First-principles data

At the PBEsol + SOC level, Ta4NbRh (space group Cmmm) shows an electron phonon coupling lambda of 0.26, a three lowest branches share of lambda of 20 %, a superconducting temperature of 0.00 K, a superconducting temperature anisotropic of 0.00 K, a Sommerfeld coefficient with phonon enhancement of 9.3 mJ/(K² mol of formula units) and a states of both spins at Fermi level of 0.52 per eV per atom.
At the r2SCAN meta-GGA level, Cu7Ge (copper germanide) (space group Fm-3m) shows an electron phonon coupling lambda of 0.21, a three lowest branches share of lambda of 25 %, a superconducting temperature of 0.00 K, a superconducting temperature anisotropic of 0.00 K, a Sommerfeld coefficient with phonon enhancement of 5.2 mJ/(K² mol of formula units) and a states of both spins at Fermi level of 0.23 per eV per atom.
According to PBEsol + SOC, Y3HfN4 (yttrium hafnium nitride) (space group Cmmm) has an electron phonon coupling lambda of 0.32, a three lowest branches share of lambda of 12 %, a superconducting temperature of 0.00 K, a superconducting temperature anisotropic of 0.16 K, a Sommerfeld coefficient with phonon enhancement of 3.7 mJ/(K² mol of formula units) and a states of both spins at Fermi level of 0.15 per eV per atom.
At the DFT (PBEsol) level, half-Heusler MnPtSn shows an electron phonon coupling lambda (carriers by spin, minority) of 0.32 and a transport electron phonon coupling (carriers by spin, minority) of 0.34.